At the PET-MAD, on a structure that it relaxed and DFT didn't level, a (001) slab of Rh<sub>2</sub>BeTe (P4/nmm, no. 129) shows an O adsorption energy from a machine-learned potential (structure relaxed with the same potential) of 2.68 eV, a ΔE<sub>ads</sub> of OH (ML potential for both geometry optimisation and energy) of 1.39 eV and a MLP-predicted E<sub>ad</sub> of O minus that of OH on the MLP-relaxed structure of 1.30 eV.

At the PET-MAD, on a structure that it relaxed and DFT didn't level, the (001) surface of Rh2GaTe (P4/nmm) shows an O adsorption energy from a machine-learned potential (structure relaxed with the same potential) of 2.33 eV, a ΔE<sub>ads</sub> of OH (ML potential for both geometry optimisation and energy) of 1.37 eV and a MLP-predicted E<sub>ad</sub> of O minus that of OH on the MLP-relaxed structure of 0.96 eV.